Computed values

freestanding (100)-oriented ZrO$_2$ thin film 8 cation layers thick, cut from the ferroelectric orthorhombic Pca2_1 phase, polarization along c, H$_2$O adsorbed on both sides, 2 per side per 26 Å² surface cell | HSE06 on r²SCAN+rVV10 geometries (remark: not checked against measurements; sensitive to the arrangement of H; the k-mesh can miss a band edge) | electron affinity (from the bulk band edge, mean of both faces): 1.53 eV
freestanding (011)-oriented HfO$_2$ thin film 8 cation layers thick, cut from the ferroelectric orthorhombic Pca2_1 phase, [001] polar axis, 1×2 in-plane supercell, 1 extra O²⁻ on the positive surface and 1 missing from the negative surface per 74 Å² | r²SCAN+rVV10 (remark: not checked against measurements; the k-mesh can miss a band edge) | electron affinity (from the bulk band edge, polarization's positive face): 1.42 eV | electron affinity (from the bulk band edge, polarization's negative face): 1.64 eV
unsupported 6-cation-layer Hf$_{0.5}$Zr$_{0.5}$O$_2$ (100) slab cleaved from the monoclinic P21/c phase, alternating Hf/Zr layers, coverage of 2 NH$_3$ per 27 Å² surface cell on each side | HSE06 on r²SCAN+rVV10 geometries (remark: not checked against measurements; the lowest empty level may be a vacuum state; sensitive to the arrangement of H; the k-mesh can miss a band edge) | electron affinity (mean of both faces): 0.57 eV | calculated band gap (counting any surface states): 4.59 eV